DFT results

KMgAgS2 (P2/c), neutral O interstitial, 40-atom cell; HSE06; calculated largest spacing between adjacent energy levels near the Fermi level 3.259 eV; calculated energy gap between occupied and unoccupied states 3.259 eV